Computed values

NbV$_2$C in Cmcm was studied in DFT (r2SCAN), where its permittivity at 633 nm (ε1) equals 6.5 and its permittivity at 633 nm (ε2) equals 25.
RbRaNbS$_4$ in P2$_1$/m was studied in hybrid DFT (HSE06), where its computed band gap equals 3.2 eV.
PdIrVO6 in P-31c was studied in r2SCAN shifted to the HSE06 gap, where its computed onset above band gap equals 0.01 eV, its onset of direct absorption at 10 per μm equals 0.86 eV, its direct absorption at 589 nm equals 75 per μm and its efficiency of an ideal solar cell 0.5 μm thick by direct absorption equals 26.3 %.
Gd3IrGa2AlGe2 in Amm2 was studied in DFT (r2SCAN), where its states at the Fermi level per eV per atom of its element (Gd 5d) equals 0.40, its states at the Fermi level per eV per atom of its element (Gd 4f) equals 0.034, its states at the Fermi level per eV per atom of its element (Ir 5d) equals 0.14, its states at the Fermi level per eV per atom of its element (Ga 4s) equals 0.010, its states at the Fermi level per eV per atom of its element (Ga 4p) equals 0.11 and its states at the Fermi level per eV per atom of its element (Al 3p) equals 0.090.